Computed values

With r2SCAN+rVV10, we obtain for C12H12N2O2S (P-1) a bulk modulus of 12 GPa.

Calculations on PrCu2Si2 (I4/mmm) with DFT-r2SCAN yield an interband ε2 (3 eV) of 13 and an interband ε2 (5 eV) of 9.4.

Calculations on Ag2CdMnBr6 (R3) with r2SCAN+U+rVV10 shifted to the HSE06 gap yield a refractive index at 589 nm (across c) of 2.15 and a refractive index at 589 nm (along c) of 2.13.

With r2SCAN+rVV10, we obtain for Ca2ZnBiSb (Pmmn) a gap slope with pressure of -14.6 meV/GPa, a computed gap slope with log volume of 0.60 eV, a computed least direct gap slope with log volume of -0.04 eV and a hydrostatic bulk modulus of 41.2 GPa.

With r2SCAN+rVV10, we obtain for Ba2CuAuN (P4/mmm) an electrons per atom (filled shells, N 2p) of 4.7 and a band centre from the Fermi level (filled shells, N 2p) of -2.96 eV.

With DFT-r2SCAN, we obtain for Pd2SbTe2 (C2/m) a formation energy of -0.27 eV/atom.

With r2SCAN+U+rVV10, we obtain for K3AgCu2Br8 (P-3m1) a nearest neighbours (Cu–Br) of 2.28 Å, a nearest neighbours (Ag–Br) of 2.69 Å and a nearest neighbours (K–Br) of 3.11 Å.

Calculations on TlMn(SO4)2 (P-1) with r2SCAN+U yield a hole mass (at 8° from [1−10]) of 3.4 m_e, a hole mass (at 7° from [110]) of 7.7 m_e and a hole mass (at 6° from the normal to the ab plane) of 15 m_e.